First-principles data

* K24Ag7FeF48 in P-1, No. 2: r2SCAN crystallographic density D_x 3.37 g cm⁻³, decomposition energy ΔE_d (compound minus competing phases) -3 meV per atom, atomisation energy per atom 3.52 eV atom⁻¹
* KGe3As3 in Pnma, No. 62: r2SCAN crystallographic density D_x 4.24 g cm⁻³, decomposition energy ΔE_d (compound minus competing phases) 18 meV per atom, atomisation energy per atom 3.27 eV atom⁻¹